Calculations on the KNa4I5 (1 0 0) surface (Immm, No. 71) (4.6 Å thick film) with HSE12 yield a computed E_g of 4.75 eV.